Q: What does r2SCAN give for LaCuGa5 (P4/mmm)?
A: The states at the Fermi level is 0.38 per eV per atom.

Task: estimate the r2SCAN result for La2Pt4CuGe3 (P-4m2).
Answer: states at the Fermi level 0.41 per eV per atom

Q: What does r2SCAN give for LaPd4P2 (P42/mnm)?
A: The states at the Fermi level is 0.81 per eV per atom.

Q: What does r2SCAN give for NiIr2Se4 (Fd-3m)?
A: The states at the Fermi level is 0.52 per eV per atom.

Task: estimate the r2SCAN result for Sr3Mg2Ag7 (R-3m).
Answer: states at the Fermi level 0.50 per eV per atom

Q: What does r2SCAN give for Nb2VPt (P42/mmc)?
A: The states at the Fermi level is 0.92 per eV per atom.

Q: What does r2SCAN give for Co3Al2Si3 (P-1)?
A: The states at the Fermi level is 0.28 per eV per atom.

Task: estimate the r2SCAN result for Ti5Mn7 (P-3m1).
Answer: states at the Fermi level 0.65 per eV per atom

Q: What does r2SCAN give for Ba2IrAu (P21/m)?
A: The states at the Fermi level is 0.72 per eV per atom.

Task: estimate the r2SCAN result for La3Au9Ga2 (Immm).
Answer: states at the Fermi level 0.53 per eV per atom

Task: estimate the r²SCAN+rVV10 result for Y8GeSb4Se3 (R-3m).
Answer: states at the Fermi level 0.24 per eV per atom

Q: What does r2SCAN give for CaY7 (Fm-3m)?
A: The states at the Fermi level is 1.00 per eV per atom.